rhombohedral Co2 Pd1 Ru2 Si10 [R3m, no. 160] by SCAN (remark: doubtful: it includes the strain energy of another functional's geometry) => ΔH_f -0.3 eV per atom
cubic ordered Y2Mg0.5Zn0.5S4 [F-43m, no. 216], 0.5 GPa by DFT-PBE => lattice parameter a 11.07 Å, theoretical density 3.435 g cm⁻³, mean NN distance 2.531 Å, average distance from the S site to its first coordination shell 2.614 Å
monoclinic Ge3 Mg1 O7 [C2, no. 5] by rigid-ion Morse (force field) => lowest zone-centre optic mode frequency (negative when imaginary) -40.14 cm-1
CsK2Ni2O4 [Cmcm] by DFT (r2SCAN) => maximum atom-resolved spin moment 0.440 μB
monoclinic Ga2 Pd3 Sn2 [Cm, no. 8] by DFT (LDA) => mean density of states in a window of roughly ±0.2 eV centred on E_F 0.422 states/eV per atom
AlN, sheet by DFT-PBEsol => theoretical band gap E_g 3.0 eV
trigonal Ag3 As1 Ca3 P2 [P3, no. 143] by hybrid DFT (HSE06) (remark: doubtful: it includes the strain energy of another functional's geometry) => ΔE relative to the P-62m ordered structure (67% unlike pairs) 3.017 meV per atom
orthorhombic Al1 Nb1 O6 Pb2 [Pmm2, no. 25], in the ScPb2NbO6 lattice by DFT (r2SCAN) (remark: doubtful) => average electron effective mass 1.39 m_0
trigonal Br2 Cs1 Tl1 [P-3m1, no. 164] by PET-MAD-S 1.6 (machine-learned potential) (remark: without LO-TO splitting) => top zone-centre optical mode 92 cm-1
niobium(IV) selenide, isolated sheet, isotropic in-plane strain of -0.5% by DFT-PBEsol (remark: without LO-TO splitting) => top zone-centre optical mode 299 cm-1
Ga2TeSe, sheet, +1% uniaxial strain along a shortest lattice vector by HSE06@PBE => theoretical band gap E_g 1.8 eV
CaTiO3 [P4mm], on the lattice of PbTiO3 by hybrid DFT (HSE06) => theoretical smallest direct gap 4.488 eV; vs observed: unstrained CaTiO3 (orthorhombic perovskite, Pnma): smallest direct gap = 3.5 eV (Gamma-Gamma, approximate)